DFT results

## Te6As7P (space group Pm)
r²SCAN+D3(BJ) results
mean density of states in a window of roughly ±0.4 eV centred on EF: 0.201 states/eV per atom

## titanium telluride (Ti₂Te) (space group I4/mmm, tetragonal)
r2SCAN results
mean density of states in a window of roughly ±0.4 eV centred on EF: 0.806 states/eV per atom

## intermetallic Ti₂Ta₅ (space group I4/mmm, tetragonal)
HISS results
mean density of states in a window of roughly ±0.4 eV centred on EF: 1.174 states/eV per atom

## AuCuO₄Rb₁₀Te₂ (space group I4/mmm, tetragonal)
GW (G₀W₀@r²SCAN) results
median optical transition energy E_med: 7.017 eV

## As₂OS₂ (space group C2/m, monoclinic)
HSE06+D3 results
average S nearest-neighbor distance: 2.251 Å

## nickel tin antimonide (Ni₁₂Sn₃Sb) (space group P4/mmm, tetragonal)
PET-OMat-S (machine-learned potential) results
polycrystalline shear modulus in the Voigt-Reuss-Hill approximation: 73.95 GPa
E_Hill: 192.9 GPa
stiffness matrix element C11: 239.2 GPa
stiffness matrix element C12: 127.0 GPa
stiffness matrix element C13: 127.0 GPa
stiffness matrix element C33: 238.5 GPa

## B₂Ba₂MgS₆ (space group C2/m, monoclinic)
rSCAN results
remark: doubtful: it includes the strain energy of another functional's geometry
heat of formation: -1.5 eV/atom

## intermetallic SrAgAl₆ (space group P4/mmm, tetragonal)
r²SCAN+SOC results
heat of formation: -0.2 eV/atom

## intermetallic MnFeGa₁₂ (space group Amm2, orthorhombic), substitutional Zn on the Ga site (next to 1 Fe and 10 Ga), 1/24 substitution
LDA results
remark: doubtful: it includes the strain energy of another functional's geometry
substitutional energy: -0.3 eV

## Sc3Pt7Si4 (space group P-1), neutral Sc-on-Pt antisite (next to 2 Si), 28-atom cell, from the pure elements
r²SCAN+D3(BJ)-ATM results
remark: doubtful: it includes the strain energy of another functional's geometry
E_f: 0.7 eV

## cadmium tin oxide (Cd₆SnO₈) (space group Fm3̄m, cubic), neutral H interstitial, 30-site supercell, all Δμ = 0 relative to the elemental phases
rVV10 results
remark: doubtful: it includes the strain energy of another functional's geometry
E_f: 0.1 eV

## vanadium molybdenum arsenide (VMoAs₄) (space group Cm, monoclinic), substitutional Sn on the As site (next to 3 As, 2 Mo and 1 V), 1/24 substitution
PBEsol results
substitutional energy: 0.8 eV